Computed values

Compound & Symmetry & Case & Method & Result \\
\hline
zirconium sulfide (ZrS2) & P6_3mc & -4.5% biaxial strain in the (0001) plane & MACE-MPA-0+D3(BJ) (machine-learned potential) & minimum optical phonon frequency ω_min at the Γ point (imaginary modes negative) 18.88 cm-1 \\
rubidium magnesium cadmium fluoride (Rb2MgCdF6) & Fm-3m & - & PBEsol & G_VRH 33.64 GPa; Young's modulus (Voigt–Reuss–Hill average) 86.65 GPa; C11 125.5 GPa; C12 39.39 GPa; C44 28.51 GPa \\
LuNiCuZn intermetallic & R3m & - & PET-OMat-S (machine-learned potential) & G_VRH 33.58 GPa; Young's modulus (Voigt–Reuss–Hill average) 88.69 GPa; C11 165.8 GPa; C12 81.67 GPa; C13 50.18 GPa; C33 92.70 GPa \\
SrSeO4 & I41/a & -0.75% biaxial strain in the (001) plane & HLE17 & calculated min. direct gap 4.497 eV \\